DFT results

WMoTe4, sheet, +3% uniaxial strain along a shortest lattice vector / PBE / a-axis lattice constant 3.654 Å / cell parameter along the b axis 6.105 Å / mean distance to the closest neighbouring atom 2.725 Å / thickness between the outermost atoms 3.586 Å / min. Te–1NN distance 2.725 Å / maximum first-shell bond length around tellurium 2.750 Å
tetragonal BaIn<sub>4</sub>Sn<sub>3</sub> (P4/mmm) / LDA / heat of formation -0.21 eV per atom
monoclinic Sn<sub>2</sub>Ge<sub>3</sub>Si<sub>3</sub> (Cm), -1% uniaxial strain along [100] / MACE-MPA-0 (machine-learned potential) / strain-induced change in total energy 0.765 meV per atom / σ<sub>uniaxial</sub> (tensile > 0) -0.995 GPa
WSSe, sheet, -1% biaxial strain in its plane / GFN1-xTB (tight binding) (remark: without LO-TO splitting) / highest-frequency Γ mode without LO–TO splitting 427 cm-1
tetragonal Na<sub>2</sub>Mn<sub>2</sub>AsBi (P4mm) / MACE-MPA-0 (machine-learned potential) / K<sub>0</sub> 25 GPa
tetragonal PtMn (P4/mmm), +4.5% shear strain between [100] and [001] / PET-OMat-S (machine-learned potential) / strain-induced change in total energy 8.527 meV per atom / shear component of the stress tensor 4.036 GPa
monoclinic Pb<sub>5</sub>CdS<sub>6</sub> (C2/m) / PBEsol / calculated minimum direct band gap 0.723 eV
orthorhombic HfTaCrN<sub>3</sub> (Imm2) / PBEsol / cell volume per atom 10.2 Å3/atom